Calculated properties

We ran r2SCAN+rVV10 on ZnCdRb2P2 [P-6m2] and found that its electron occupation of the 3p subshell per phosphorus atom is 4.7 and its barycentre of the filled part of the P 3p band referenced to the valence band edge Ev is -2.21 eV.
When Mg2CuSe3 [P63/mcm] is calculated with r2SCAN, the free-carrier plasma frequency is 3.25 eV, the Fermi velocity vF (rms) is 4.70 ×10⁵ m/s, the bulk resistivity × electron mean free path is 22.7 ×10⁻¹⁶ Ω m², the lowest free-carrier plasma energy is 0.70 eV, the largest intraband plasma frequency is 3.94 eV and the ρ0λ along the best axis is 15.4 ×10⁻¹⁶ Ω m².